Calculated properties

* orthorhombic Ti₂NbSb (Ama2), -2.25% biaxial strain in the (001) plane: LAK calculated energy band gap 0.00 eV
* TiRuAs2O8 (Amm2): PBEsol+DMFT calculated energy band gap 0.00 eV
* monoclinic C₄H₆S₄ (P2₁/c): HSE06+D3(BJ) calculated energy band gap 1.85 eV
* stannite Cu₂ZnSiTe₄, +3% biaxial strain in the (110) plane: HSE06 calculated energy band gap 0.74 eV [expt.: unstrained Cu2ZnSiTe4 (stannite, I-42m): band gap = 1.47 eV (300 K, direct)]
* monoclinic In₃Te₄ (C2/m): HSE06 calculated energy band gap 0.00 eV
* monoclinic Ba₂Bi₂O₇ (C2/m), -3.6% biaxial strain in the (010) plane, other dimensions held: evGW0@r2SCAN calculated energy band gap 3.40 eV
* monoclinic Ag₂Al₂S₃Te (C2), +0.8% uniaxial strain along [001]: GW (G₀W₀@HSE06) calculated energy band gap 3.02 eV
* monoclinic Ca₂SiSe₄ (P2₁/m), on the lattice of Ca2SiS4: M06 calculated energy band gap 3.20 eV